Relaxed structures from a DFT study of randomly placed Si atoms on Zr sites in ZrSi2 (Cmcm); 11.8 per 100 lattice sites, or 35% of the Zr sites

They can include metastable forms, forms that only their symmetry keeps from distorting, and reference structures, such as a clean host or a free molecule. Many lattices were held, and may come from another functional. Learned potentials proposed many of the starting structures, and made any amorphous part.

A periodic cell (160 Si and 44 Zr atoms), relaxed in PBEsol with the lattice free:
204
Lattice="-0.0429 -14.9477 0.0398 3.5375 0.0487 -14.5299 14.4936 0.0321 3.7169" pbc="T T T"
Si 5.447 -11.359 -13.651
Zr 3.516 -13.383 -13.581
Si 3.549 -3.642 -13.552
Si 5.518 -0.811 -13.608
Si 7 -8.178 -13.476
Zr 5.327 -5.82 -13.504
Si 7.083 -3.696 -13.476
Si 4.676 -9.101 -12.47
Si 5.523 -14.179 -11.806
Si 3.535 -11.224 -11.802
Si 12.373 -4.249 -11.755
Si 5.279 -3.65 -11.758
Zr 11.064 -1.722 -11.838
Zr 3.543 -1.498 -11.794
Si 12.562 -14.394 -11.749
Si 14.245 -11.304 -11.677
Si 6.621 -10.343 -11.702
Zr 8.971 -9.048 -11.687
Si 3.562 -6.958 -11.714
Si 7.457 -6.645 -11.725
Si 8.82 -3.228 -11.721
Si 7.897 -13.968 -11.606
Si 10.825 -11.076 -11.631
Si 14.057 -6.495 -11.634
Si 10.144 -6.355 -11.39
Si 12.645 -9.151 -10.763
Si 13.723 -1.32 -10.653
Si 8.887 -0.809 -10.27
Si 17.479 -8.037 -10.168
Zr 3.537 -13.404 -10.058
Si 6.985 -3.239 -10.091
Si 5.52 -0.858 -10.085
Zr 10.71 -13.411 -9.982
Si 6.976 -8.271 -9.986
Zr 5.532 -5.765 -9.962
Si 16.188 -0.856 -10.003
Zr 14.349 -13.469 -9.925
Si 5.414 -11.366 -9.919
Si 9.017 -11.132 -9.906
Si 14.73 -8.092 -9.886
Si 8.478 -5.127 -9.852
Si 3.557 -3.674 -9.946
Si 10.745 -3.585 -9.862
Si 12.568 -11.366 -9.816
Si 16.158 -11.414 -9.828
Si 2.859 -8.457 -9.845
Si 10.775 -7.994 -9.76
Zr 16.176 -5.702 -9.794
Si 14.322 -3.691 -9.753
Zr 12.398 -5.74 -9.52
Si 7.45 -12.943 -9.397
Si 11.733 -1.337 -9.261
Si 5.357 -14.183 -8.251
Si 3.574 -6.709 -8.253
Si 9.019 -14.414 -8.172
Zr 5.172 -9.137 -8.167
Si 7.455 -6.684 -8.155
Zr 3.593 -1.534 -8.171
Si 12.473 -14.254 -8.116
Si 16.178 -14.211 -8.086
Si 10.766 -11.226 -8.1
Zr 8.98 -9.052 -8.112
Zr 12.806 -9.14 -8.07
Si 5.372 -3.679 -8.117
Si 9.045 -3.382 -8.105
Si 3.604 -11.547 -8.031
Si 14.32 -11.457 -8.023
Si 7.143 -11.04 -8.023
Si 15.942 -9.662 -7.991
Si 16.246 -3.595 -8.027
Si 12.469 -3.421 -8.015
Zr 7.125 -1.501 -8.042
Zr 14.411 -1.479 -8.033
Si 14.345 -6.733 -7.942
Si 10.034 -6.359 -7.925
Si 12.653 -5.409 -6.562
Zr 7.179 -13.329 -6.395
Si 7.102 -8.252 -6.402
Si 3.464 -8.155 -6.377
Si 10.912 -8.11 -6.424
Zr 5.373 -5.905 -6.392
Zr 1.691 -5.847 -6.354
Si 3.581 -3.726 -6.366
Si 7.199 -3.745 -6.357
Si 9.174 -0.962 -6.397
Zr 10.713 -13.361 -6.254
Si 5.368 -11.162 -6.262
Si 8.985 -11.185 -6.303
Zr 16.255 -5.762 -6.255
Si 10.734 -3.517 -6.306
Si 1.819 -0.764 -6.335
Zr 14.365 -13.465 -6.189
Si 1.888 -11.55 -6.2
Si 16.2 -11.374 -6.189
Si 12.606 -11.265 -6.25
Si 14.437 -3.605 -6.245
Si 12.475 -0.735 -6.248
Si 16.247 -0.712 -6.208
Si 5.281 -0.497 -6.24
Si 14.798 -8.244 -6.126
Si 9.191 -5.532 -5.732
Si 4.382 -13.261 -5.404
Si 1.994 -13.983 -4.652
Si 1.696 -3.579 -4.678
Si 10.778 -11.071 -4.579
Zr 1.727 -9.113 -4.613
Zr 9.009 -8.973 -4.588
Si 7.245 -6.73 -4.59
Si 11.042 -6.668 -4.558
Si 14.19 -6.478 -4.597
Si 5.397 -3.757 -4.571
Si 8.889 -14.249 -4.474
Si 7.217 -11.119 -4.507
Zr 12.657 -9.06 -4.5
Zr 5.358 -8.984 -4.498
Si 3.429 -6.66 -4.48
Si 12.625 -3.698 -4.469
Zr 7.14 -1.558 -4.519
Si 14.397 -11.284 -4.428
Si 3.615 -11.093 -4.38
Si 8.916 -3.601 -4.378
Si 16.238 -3.635 -4.436
Zr 3.561 -1.629 -4.439
Zr 10.771 -1.572 -4.37
Zr 14.395 -1.498 -4.408
Si 12.44 -14.122 -4.307
Si 16.39 -14.053 -4.331
Si 16.35 -9.686 -4.086
Si 6.273 -13.773 -3.84
Si 1.383 -5.523 -3.296
Si 10.552 -12.943 -3.048
Si 3.47 -4.062 -2.861
Si 14.556 -8.104 -2.825
Zr 5.39 -5.944 -2.795
Si 10.78 -3.812 -2.757
Si 1.797 -0.462 -2.752
Zr 3.703 -13.26 -2.666
Si 12.63 -11.283 -2.689
Si 1.745 -11.193 -2.704
Si 3.46 -8.169 -2.67
Zr 8.995 -5.926 -2.698
Si 7.119 -3.751 -2.687
Si 14.387 -3.662 -2.653
Zr 14.443 -13.412 -2.604
Si 5.476 -11.074 -2.627
Si 9.159 -10.727 -2.562
Si 7.336 -8.273 -2.588
Si 10.708 -8.238 -2.648
Si 5.326 -0.678 -2.611
Si 8.826 -0.625 -2.592
Zr 12.585 -5.806 -2.543
Si 12.567 -0.715 -2.535
Si 7.614 -12.575 -2.285
Si 3.028 -2.095 -1.64
Si 10.602 -1.78 -1.452
Si 0.406 -6.556 -1.206
Si 3.59 -11.011 -0.976
Zr 12.688 -9.119 -1.034
Si 1.626 -3.984 -0.97
Si 8.981 -3.724 -0.97
Si 10.856 -11.278 -0.896
Si 5.347 -3.935 -0.86
Si 12.6 -3.371 -0.94
Si 5.94 -14.059 -0.843
Si 12.541 -14.056 -0.779
Si 14.436 -11.228 -0.85
Si 7.317 -10.71 -0.784
Zr 1.665 -9.058 -0.845
Zr 5.35 -8.918 -0.836
Si 14.295 -6.859 -0.76
Si 3.636 -6.607 -0.793
Si 6.975 -6.576 -0.832
Zr 7.114 -1.699 -0.762
Zr 14.462 -1.435 -0.767
Si 1.971 -14.065 -0.703
Si 8.541 -14.097 -0.654
Si 10.847 -6.938 -0.697
Si 4.04 -12.991 0.341
Si 4.214 -1.629 0.281
Si 8.947 -5.789 0.38
Si 11.262 -4.712 0.402
Si 9.554 -0.917 0.685
Si 8.979 -11.167 0.91
Si 5.512 -11.13 0.945
Si 7.266 -3.839 0.925
Zr 10.746 -13.307 1.006
Zr 14.515 -13.303 1.028
Si 12.64 -11.183 0.969
Si 14.278 -8.496 1.019
Si 14.309 -3.632 0.964
Si 12.391 -0.783 0.951
Si 7.201 -7.821 1.15
Si 5.349 -5.344 1.243
Si 11.581 -8.135 1.313
Si 5.827 -0.189 1.282
Si 9.32 -8.875 1.463
Si 7.341 -13.105 1.561
Si 12.659 -5.785 1.963
Si 10.552 -2.754 1.994
Si 12.665 -14.23 2.776
Si 14.434 -11.197 2.833
Zr 14.567 -1.543 2.79
Si 12.68 -3.524 2.974
Si 12.388 -9.678 3.092

A periodic cell (160 Si and 44 Zr atoms), relaxed in PBEsol with the lattice free:
204
Lattice="3.533 -0.0097 -14.5526 -14.6895 -0.0105 -3.7769 -3.6543 14.7328 -0.0211" pbc="T T T"
Zr -11.198 1.492 -17.551
Si -9.346 3.631 -17.417
Si -11.22 6.585 -17.264
Si -12.606 8.535 -16.677
Si -9.355 9.732 -16.741
Si -5.749 5.423 -16.198
Si -11.722 12.495 -16.095
Si -13.222 10.75 -15.773
Si -11.146 3.556 -15.611
Si -7.491 3.558 -15.563
Zr -9.312 5.669 -15.559
Zr -7.462 13.301 -15.57
Si -5.676 0.728 -15.472
Si -2.07 0.78 -15.477
Si -7.926 8.213 -15.453
Si -5.766 11.042 -15.523
Si -9.608 11.676 -15.454
Zr -3.901 13.182 -15.548
Si -3.864 3.668 -15.446
Si -9.813 0.84 -15.342
Si -10.61 8.135 -15.33
Si -14.62 13.092 -14.954
Si -5.516 7.569 -14.85
Si -0.696 6.28 -14.278
Si -3.364 6.516 -14.239
Si -12.451 13.668 -14.094
Si -12.959 3.91 -14.008
Si -11.258 6.353 -13.866
Si -7.354 6.401 -13.857
Si -5.584 3.307 -13.778
Si -9.277 3.628 -13.768
Si 1.714 3.568 -13.806
Si -2.048 3.655 -13.79
Zr -12.902 8.823 -13.819
Si -14.719 10.921 -13.778
Si -0.08 10.938 -13.803
Si -3.78 11.038 -13.754
Si -1.788 13.777 -13.826
Zr -7.597 1.44 -13.663
Zr -0.153 1.559 -13.713
Zr -1.909 8.933 -13.667
Si -9.285 13.851 -13.667
Si -10.982 10.939 -13.63
Si -7.365 11.451 -13.569
Si -5.811 14.052 -13.558
Si -8.9 9.537 -13.305
Si -10.723 1.629 -13.239
Si -5.265 9.115 -13.077
Si -2.739 1.503 -12.659
Si 1.267 5.729 -12.717
Si -5.877 5.269 -12.279
Si -5.464 0.894 -12.074
Si -10.921 8.036 -12.137
Si -7.372 8.045 -12.123
Si 0 7.88 -12
Si -12.886 10.965 -11.972
Si -1.935 11.091 -11.962
Zr -14.714 13.034 -11.966
Si 1.712 0.631 -11.948
Si -7.512 3.523 -11.936
Si -3.795 3.754 -11.941
Si -0.014 3.753 -11.899
Zr -12.91 5.673 -11.923
Zr -9.248 5.72 -11.948
Zr -1.896 5.768 -11.927
Si -3.666 7.842 -11.933
Si -5.595 11.172 -11.886
Zr -3.755 13.177 -11.936
Si -11.046 3.575 -11.786
Si -9.183 11.423 -11.778
Zr -11.195 13.199 -11.807
Si -9.418 0.523 -11.614
Si -6.958 13.274 -11.291
Si -0.819 1.489 -11.002
Si -16.588 14.327 -10.478
Si -14.771 10.806 -10.311
Si -3.888 6.283 -10.185
Si -7.209 6.493 -10.249
Si -11.024 6.596 -10.171
Zr -12.856 8.815 -10.205
Zr -9.158 8.909 -10.248
Zr -5.535 8.87 -10.194
Zr -1.839 8.854 -10.173
Si -9.17 14.022 -10.212
Zr -3.729 1.608 -10.133
Si -5.575 3.745 -10.088
Si -1.85 3.68 -10.079
Si 0.086 6.401 -10.123
Si -14.735 6.578 -10.138
Si -11.044 10.952 -10.12
Si -7.33 11.03 -10.079
Si -3.684 11.002 -10.14
Si -1.848 13.984 -10.073
Zr -7.38 1.534 -10.049
Si -12.89 3.638 -10.032
Si -9.099 3.781 -10.042
Si -5.352 14.357 -9.866
Si -13.101 13.421 -9.787
Si -10.497 1.827 -9.738
Si 1.312 1.615 -9.608
Si -15.367 12.802 -9.09
Si -12.611 0.985 -8.614
Si -3.696 7.996 -8.383
Si -10.989 8.148 -8.364
Si -7.371 8.079 -8.372
Si -12.898 11.042 -8.374
Si -5.464 0.82 -8.253
Si -3.701 3.647 -8.257
Zr -12.853 5.865 -8.319
Zr -9.17 5.881 -8.303
Si -0.031 8.005 -8.288
Si -14.864 8.271 -8.307
Si -1.893 10.94 -8.326
Si -9.174 10.992 -8.306
Si -5.52 11.009 -8.336
Zr -10.949 13.127 -8.294
Zr -3.65 13.075 -8.278
Zr -7.351 13.181 -8.323
Si -9.184 0.454 -8.18
Si -0.093 3.638 -8.223
Si -7.356 3.705 -8.224
Si -11.001 3.826 -8.238
Zr -5.55 5.815 -8.184
Zr -1.89 5.792 -8.239
Si -0.345 1.183 -7.805
Si -2.812 1.126 -7.669
Si -15.672 13.879 -6.924
Si -14.968 10.564 -6.706
Zr -12.846 8.834 -6.6
Si -11.025 10.884 -6.625
Si -3.711 10.885 -6.596
Zr -7.387 1.585 -6.483
Zr -11.003 1.657 -6.534
Si -12.859 3.715 -6.476
Si -11.027 6.603 -6.454
Si -14.734 6.722 -6.506
Zr -9.19 8.83 -6.479
Zr -1.897 8.802 -6.518
Zr -5.536 8.874 -6.54
Si -7.355 11.006 -6.53
Si -5.533 13.862 -6.456
Si -9.161 14.037 -6.467
Si -9.169 3.745 -6.446
Si -5.514 3.687 -6.396
Si -7.395 6.682 -6.396
Si -3.712 6.685 -6.371
Si -1.841 3.787 -6.305
Si -12.59 13.805 -6.132
Si -3.637 2.006 -5.656
Si 0.038 1.974 -5.633
Si -3.447 12.931 -5.392
Si -14.317 12.393 -5.323
Si -16.765 10.333 -5.052
Si -10.665 12.694 -5.044
Si -12.82 0.733 -4.772
Si -1.854 0.62 -4.654
Si -5.541 0.813 -4.668
Si -14.671 3.672 -4.719
Zr -12.905 5.846 -4.653
Si -9.116 10.873 -4.674
Si -9.204 0.873 -4.61
Si -11.09 3.707 -4.647
Si -7.36 3.74 -4.638
Zr -9.235 5.827 -4.577
Zr -5.567 5.911 -4.585
Si -14.845 8.216 -4.624
Si -11.193 8.196 -4.596
Si -7.214 8.4 -4.554
Si -1.953 10.758 -4.635
Si -5.607 10.905 -4.638
Zr -7.421 13.07 -4.634
Zr -1.898 5.939 -4.523
Si -3.74 8.469 -4.506
Si -12.774 10.629 -4.533
Si -0.057 3.947 -4.369
Si -3.698 3.961 -4.4
Si -15.54 13.513 -3.63
Si -15.04 10.37 -3.299
Si -9.275 3.483 -2.989
Si -3.842 10.818 -2.933
Si -10.966 11.3 -2.922
Si -12.954 14.002 -2.856
Si -9.269 14.007 -2.896
Zr -11.153 1.462 -2.828
Zr -7.355 1.582 -2.776
Zr -3.706 1.597 -2.832
Zr -0.006 1.564 -2.822
Si -5.576 3.662 -2.787
Si -11.115 6.696 -2.77
Si -7.443 6.854 -2.778
Zr -9.301 8.92 -2.776
Si -7.435 10.989 -2.779
Si -3.237 13.155 -2.759
Si -5.5 13.859 -2.813
Si -1.864 3.697 -2.704
Si -3.646 7.031 -2.682
Si -5.564 5.845 -1.771
Si -6.998 8.777 -1.293
Si -5.567 10.936 -1.133
Si -1.916 0.7 -1.007
Si -3.707 3.717 -0.95
Zr -1.818 5.805 -0.954
Si -3.185 8.3 -0.664
Si -3.204 13.089 -0.296
